Calculated properties

formula, symmetry, system, theory, result
Ba2 Ir1 O4, "I4/mmm, #139", "(001)-oriented surface, 19.6 Å film", DFT (r2SCAN), specific surface energy 0.48 J m⁻²
Cd3 Mn1 Te4, "Pmm2, #25", -, DFT (LDA), largest atomic spin magnetic moment 4.625 Bohr magnetons